First-principles data

We ran rev-vdW-DF2 on NH3 adsorbed on Mo(110) precovered with 2.3 acac per nm² (1.75 nm² cell, acac: acetylacetonate) (remark: the layer has a lower arrangement that the search missed) and found that its sum of net atomic Bader charges over the adsorbate is 0.09 e, its work function change upon adsorption, ΔΦ is -0.15 eV and its highest harmonic wavenumber of the adsorbate is 3426 cm⁻¹.
We ran r²SCAN+rVV10 on GaMe3 adsorbed on GaN(10-10), with one OH on each top Ga and one H on each top N (molecularly adsorbed at 1.01 per nm²) and found that its adsorbate charge state from Bader charge analysis (net charge, electron gain negative) is -0.05 e and its vacuum-level change caused by the adsorbate is 0.48 eV.
We ran rev-vdW-DF2 on N2 on Cl-precovered Rh(111) (6.0 Cl/nm²) (A = 1.01 nm²) and found that its sum of net atomic Bader charges over the adsorbate is -0.15 e, its work function change upon adsorption, ΔΦ is 0.12 eV and its highest harmonic wavenumber of the adsorbate is 2168 cm⁻¹.
We ran rev-vdW-DF2 on Pt(PF3)2 adsorbed on Si-terminated PtSi(011) (axes b < a < c) carrying 10.1 preadsorbed Si per nm² (A = 1.58 nm²) and found that its sum of net atomic Bader charges over the adsorbate is -0.83 e, its work function change upon adsorption, ΔΦ is 0.13 eV and its highest harmonic wavenumber of the adsorbate is 853 cm⁻¹.
We ran rev-vdW-DF2 on Ir(CH3C(O)CHC(CH2)O)(acac)2 adsorbed on Ir(100) (acac: acetylacetonate) and found that its sum of net atomic Bader charges over the adsorbate is -0.96 e, its ΔΦ_ads at an area of 1.86 nm² per adsorbate is -1.46 eV and its highest harmonic wavenumber of the adsorbate is 3069 cm⁻¹.
When SiH4 adsorbed on (100)-oriented, Co/Si-terminated CoSi after prior adsorption of 3.4 CO per nm² (A = 1.17 nm²) is calculated with rev-vdW-DF2 (remark: it may split as it lands), the sum of net atomic Bader charges over the adsorbate is -0.12 e, the work function change upon adsorption, ΔΦ is -0.19 eV and the highest harmonic wavenumber of the adsorbate is 2164 cm⁻¹.
We ran rev-vdW-DF2 on a NbBr5 adsorbate on Si-terminated NbSi2(10-12) bearing 5.2 I atoms nm⁻² (A = 1.53 nm²) (remark: an adsorbed state may be short-lived) and found that its sum of net atomic Bader charges over the adsorbate is -0.38 e, its work function change upon adsorption, ΔΦ is 0.33 eV and its highest harmonic wavenumber of the adsorbate is 303 cm⁻¹.
We ran rev-vdW-DF2 on a HCl adsorbate on Si-terminated Mo3Si(110) bearing 8.9 Cl atoms nm⁻² (A = 1.35 nm²) and found that its sum of net atomic Bader charges over the adsorbate is -0.01 e, its work function change upon adsorption, ΔΦ is 0.19 eV and its highest harmonic wavenumber of the adsorbate is 2728 cm⁻¹.